Simulation summary

Task: estimate the rev-vdW-DF2 result for the band of the antisymmetric C-H stretch of CH3 bonded to Si (6 modes per cell) at the reacting site after the step SiMe3(NMe2) → SiMe3* + NMe2* on Cu(111) (clean) (0.9 nm² cell) (remark: such values missed their lab check in r2SCAN+rVV10; the product may have lower forms).
Answer: harmonic band position averaged over modes with intensities as weights 2986 cm⁻¹

Task: estimate the PBEsol result for the band of the bend of OH bonded to two Hf (the 3rd highest in wavenumber of 5 such; 2 modes per cell) at the reacting site after the step O-H* + O-HfCl3* → (O)2HfCl2* + HCl (earlier: HfCl4 binds at O-H and loses Cl as HCl) on a-HfO₂ with 6.7 surface OH sites per nm² (1.2 nm² cell) (remark: such values missed their lab check in r2SCAN+rVV10; one small patch, and a learned potential made the glass; the product may have lower forms).
Answer: harmonic band position averaged over modes with intensities as weights 788 cm⁻¹

Q: What does PBEsol give for the band of the bend of CH bonded to two C (the 9th highest in wavenumber of 9 such; one mode per cell) at the reacting site after the step Si-H* + SiPh(OMe)3 → Si-SiPh(OMe)2* + MeOH on Si(100)-(2×1), with one H on each dimer atom (1.2 nm² cell) (remark: the product may have lower forms)?
A: The harmonic normal-mode frequency is 690 cm⁻¹.

Q: What does r²SCAN+rVV10 give for the band of the wag of PH2 bonded to Si (one mode per cell) at the reacting site after the step PH3(g) → PH2* + H* (at the two atoms of one dimer (bare Si and bare Si)) on clean 2×1-reconstructed Si₀.₇₅Ge₀.₂₅(001) surface (2.4 nm² cell) (remark: the product may have lower forms)?
A: The harmonic normal-mode frequency is 636 cm⁻¹.

Task: estimate the rev-vdW-DF2 result for the band of the O-H stretch of weakly hydrogen-bonded OH bonded to two La (one mode per cell) at the reacting site before the step O-H* + HfCl4 → O-HfCl3* + HCl on hydroxylated hexagonal La2O3(0001), with 10.0 OH per nm² (1.2 nm² cell) (remark: such values missed their lab check in r2SCAN+rVV10; one of several forms of this termination).
Answer: harmonic normal-mode frequency 3672 cm⁻¹

Q: What does r²SCAN+rVV10 give for the band of the antisymmetric Hf-O stretch of O bonded to C and Hf (mixed with the O-C stretch of CH3 bonded to O; one mode per cell) at the reacting site before the step O-H* + O-Hf(OMe)3* → (O)2Hf(OMe)2* + MeOH (earlier: Hf(OMe)4 monomer binds at O-H and loses OMe as MeOH) on a-SiO₂ with 4.1 surface OH sites per nm² (1.5 nm² cell) (remark: such values missed their lab check in r2SCAN+rVV10; one small patch, and a learned potential made the glass; less sure, as it couples to atoms that were held)?
A: The harmonic normal-mode frequency is 500 cm⁻¹ and the harmonic freq. (deuterated, H → D) is 472 cm⁻¹.

Task: estimate the r²SCAN+rVV10 result for the band of the antisymmetric C-H stretch of CH2 bonded to C and Zn (mixed with the antisymmetric C-H stretch of CH3 bonded to C; one mode per cell) at the reacting site after the step ZnEt2 → ZnEt* + Et* on Mo(110) (clean) (1.1 nm² cell) (remark: such values missed their lab check in r2SCAN+rVV10; the product may have lower forms).
Answer: harmonic normal-mode frequency 3044 cm⁻¹, ν_anh (Morse estimate) 2911 cm⁻¹ and harmonic freq. (deuterated, H → D) 2252 cm⁻¹

Task: estimate the RPBE at r²SCAN's lattice result for Be on Ga's site next to a vacancy of Sb in zinc-blende GaSb (F-43m) (charge 0, Cs symmetry, local vibrational mode: the highest of 3).
Answer: harmonic wavenumber for a supercell of 64 lattice sites with single-k-point sampling 533 cm⁻¹

Q: What does PBEsol give for the band of the umbrella of CH3 bonded to Si (3 modes per cell) at the reacting site after the step SiMe3Cl → SiMe3* + Cl* on clean α-Al₂O₃(0001) surface (1.4 nm² cell) (remark: such values missed their lab check in r2SCAN+rVV10; other bonds also changed, which the equation doesn't show; the product may have lower forms)?
A: The harmonic band position averaged over modes with intensities as weights is 1203 cm⁻¹.

Q: What does PBEsol give for the band of the Ga-O stretch of O bonded to Ga and Si (mixed with the Si-O stretch of O bonded to Ga and Si; one mode per cell) at the reacting site before the step O-SiH3* + H2O → O-SiH2(OH)* + H2 (earlier: SiH3(NiPr2) binds at O-H and loses NiPr2 as HNiPr2) on a-InGaZnO₄ with 6.9 surface OH sites per nm² (1.2 nm² cell) (remark: such values missed their lab check in r2SCAN+rVV10; one small patch, and a learned potential made the glass)?
A: The harmonic normal-mode frequency is 505 cm⁻¹.

Q: What does PBEsol at r²SCAN's lattice give for Ag_{Cd}–P_{Te} in zinc-blende cadmium telluride (F4̄3m) (charge -1, C3v symmetry, local vibrational mode: the 2nd highest of 2)?
A: The harmonic wavenumber for a supercell of 64 lattice sites with single-k-point sampling is 256 cm⁻¹.

Task: estimate the r²SCAN+rVV10 result for the band of the Mo-O stretch of O bonded to Mo (one mode per cell) at the reacting site after the step MoO2Cl2 → MoO2Cl* + Cl* on Pt(111) (clean) (1.1 nm² cell) (remark: such values missed their lab check in r2SCAN+rVV10; the product may have lower forms).
Answer: harmonic normal-mode frequency 996 cm⁻¹

Q: What does rev-vdW-DF2 give for the band of the skeletal bend at C bonded to O and Ru (mixed with the skeletal bend at Ru bonded to three Al and six C; the 3rd highest in wavenumber of 3 such; one mode per cell) at the reacting site after the step Ru(dmbd)(CO)3 → Ru(dmbd)(CO)2* + CO* (dmbd = 2,3-dimethylbutadiene) on bare Al(111) (1.1 nm² cell) (remark: such values missed their lab check in r2SCAN+rVV10; the product may have lower forms)?
A: The harmonic normal-mode frequency is 383 cm⁻¹.

Task: estimate the r2SCAN result for Mn_{Ga}–Beᵢ in wurtzite gallium nitride (P6₃mc) (charge +1, Cs symmetry, local vibrational mode: the 4th highest of 7, mostly of atoms other than the defect's Be, in a phonon gap) (remark: its lab check passed, but had no case like this).
Answer: mode frequency (harmonic) 494 cm⁻¹

Q: What does r²SCAN+rVV10 give for the band of the Ge-O stretch of O bonded to Ge and Mo (one mode per cell) at the reacting site before the step MoO2Cl* → MoO2* + Cl* (earlier: MoO2Cl2 dissociates at its bond to Cl) on bare Ge(100), with buckled dimers (p(2×2)) (1.3 nm² cell)?
A: The harmonic normal-mode frequency is 490 cm⁻¹.

Q: What does HSE06 give for O_{Se}–P_{Se} in 2H-tungsten diselenide (2H polytype, at the measured lattice, charge 0, C1 symmetry, local vibrational mode: the 2nd highest of 7)?
A: The mode frequency (harmonic) is 501 cm⁻¹.